crystal	symmetry	case	observed	theory	remark	result
ordered Zn0.5Hg0.5AsP	P1	C2 ordering, 67% unlike pairs	-	HSE06	doubtful	calculated band gap 0.6 eV
CaCu	Pm-3m	-	CaCu (α, Pnma): density 3.52 g/cm³ (X-ray diffraction)	r²SCAN	-	density 3.904 g/cm³; mean distance to the nearest neighbour 3.059 Å; lattice constant a 3.532 Å; mean distance from the Cu site to its 8 nearest neighbours 3.059 Å
Co3Zn2B2	Cmmm	↑↓↑↓ spin stacking of (100) planes	-	HSE06	-	calculated band gap 0.0 eV
PtCo3Al4	Im-3m	-	-	HSE06	doubtful	lowest optical phonon at the zone centre (negative if imaginary) 128.5 cm⁻¹
C8H6N2S6	P21/c	at 1 GPa	-	HSE06+D3(BJ)	-	calculated band gap 1.0 eV
Sr4PSbICl	P1	-	-	CAM-B3LYP	doubtful: it includes the strain energy of another functional's geometry	energy relative to the P2/m order 84.70 meV/atom
C14H12Cl6Si2	P-1	-	-	r2SCAN+D3(BJ)	doubtful: the cell isn't fully relaxed	mean electron effective mass 2.58 electron masses
IrCr2SbO8	Cmmm	-0.75% uniaxial deformation along [001]	-	r²SCAN	doubtful	lattice constant a 6.381 Å; lattice constant b 6.470 Å; lattice constant c 6.095 Å; density 7.206 g/cm³; mean distance to the nearest neighbour 1.956 Å; shortest distance from Cr to its first shell of neighbours 1.949 Å
ordered Zr0.25Hf0.75Si0.75Ge0.25	Pm	-	-	HSE06	doubtful: it includes the strain energy of another functional's geometry	formation energy -0.9 eV per atom
ordered Al2CS0.5Se0.5	I-4	-	-	MS2	-	mean electron effective mass 0.32 electron masses
Sr2HfMoO6	Fm-3m	in the unit cell of Ba2HfMoO6	-	MN12-SX	-	net magnetic moment 0.2 μB per atom
Sr2LaMn2O7	I4mm	treated as non-magnetic	-	r²SCAN	-	calculated band gap 0.0 eV